Calculated properties

Al2WO6 (P4_2/mnm) by DD-RSH-CAM with spin-orbit coupling -> computed energy gap 4.15 eV
HfTe4 (P4/mcc), temperature: 800 by Boltzmann equation in the hybrid HSE06 (remark: without scattering by electrons; metallic, and in good metals electrons carry most of the heat; the lattice part leaves out scattering by electrons, so may be too high) -> average κ_L at 800 K (HSE06, BTE) 1.32 W/(m K), phonon thermal conductivity κ_ph in the direction where it is lowest, from the Boltzmann equation with HSE06 at 800 K 1.08 W/(m K), HSE06 Boltzmann-transport lattice thermal conductivity anisotropy (highest/lowest direction) at 800 K 1.67
hexagonal pentaniobium trisilicide(11-22) slab by r²SCAN -> work function Φ 4.12 eV
HgCdO2 (C2/m), temperature: 300 by HSE06 -> lattice thermal conductivity along the c axis at 300 K (BTE, HSE06) 12.43 W/(m K)